DFT results

According to PET-OMAD-S+D3(BJ) (machine-learned potential), SiCl3 [R-3, no. 148] has an atomic volume of 27.1 A^3/atom.
According to PBEsol, LaLiNCl [R3m, no. 160] has a ΔEf of -1.56 eV per atom.
At the GFN1-xTB (tight binding) level, Al4PAs2Sb [P-42m, no. 111] (+1.2% [110] uniaxial strain) shows an energy difference ΔE with respect to the unstrained lattice of 0.513 meV atom⁻¹ and a uniaxial stress (tension positive) of 0.630 GPa.
According to MACE-MPA-0 (machine-learned potential), Ag2BiGaO4 [P-3m1] has a minimum optical phonon frequency ω_min at the Γ point (imaginary modes negative) of 28.80 1/cm.